formula & symmetry & case & functional & remark & result \\
\hline
cubic titania (TiO$_2$) & Fd$\bar{3}$m & titanium-site gallium, 1 out of 8 & DFT (PBEsol) & - & substitution energy E$_{sub}$ 6.15 eV \\
1T-TiSSe & - & - & rVV10 & - & mean atomic volume 21.1 A^3/atom \\
tetragonal lithium metaaluminate (LiAlO$_2$) & P4$_1$2$_1$2 & (001) slab, d$_{slab}$ = 7.8 Å & HSE06@PBE & - & calculated minimum direct band gap 5.455 eV \\
Si2Se3S & C2 & - & DFT (PBEsol) & - & direction-averaged hole mass m$_h$ (harmonic mean) 0.881 mₑ; ΔH$_{mix}$ relative to SiS$_2$ (I$\bar{4}$2d) and SiSe$_2$ (I$\bar{4}$2d) 4.258 meV/atom \\
MgSc$_2$Al & - & thin film exposing the (110) face, thickness ≈ 7 Å, Ag substituted for the outermost Mg & DFT (PBEsol) & - & average nearest-neighbor distance 2.883 Å; thickness d from the bottommost to the topmost atom 4.829 Å; d$_{NN}$ between a substituted site and the rest of the film 2.748 Å \\
tetragonal WMo$_2$ & I4/mmm & (110) slab, d$_{slab}$ = 8.9 Å & DFT (PBEsol) & - & electronic density of states near the Fermi level (within about 0.2 eV) 0.842 states/eV per atom \\
MoSTe & P-3m1 & neutral S vacancy, under +3% of biaxial strain in the (0001) plane (on the ordered crystal's own axes), 24-atom cell & AM05 & doubtful & net magnetic moment of the simulation cell (spin only) 0.124 μB; largest local magnetic moment (spin contribution) 0.041 μB \\
orthorhombic TaNbAsP & Imm2 & (010) slab, d$_{slab}$ = 5.1 Å & PET-OMat-S (machine-learned potential) & - & surface energy γ 2.39 J/m2 \\
rhombohedral Ga$_2$SeS & R3m & 2D sheet, 2 layers thick & HSE06@PBE & doubtful & electron affinity (EA) 3.94 eV \\
cubic BZO & Pm$\bar{3}$m & neutral missing zirconium atom, cell size N$_{atoms}$ = 40 & DFT (PBE) & - & average outward displacement of the defect's nearest neighbors 0.107 Å; maximum host-atom displacement Δr$_{max}$ 0.133 Å \\
tetragonal Nb$_2$Cr$_2$CN & P4mm & chromium-site aluminum (next to 1 C), 1 out of 8 & DFT (PBEsol) & - & unit-cell parameter a 3.051 Å; cell parameter along the c axis 7.221 Å; avg. dopant–NN distance 2.071 Å; relative change in mean atomic volume 1.037 % \\
β-InSe & P63/mmc & sheet, 2 layers & PET-OMat-S+D3(BJ) (machine-learned potential) & without LO-TO splitting & highest Γ-point phonon frequency 221 1/cm \\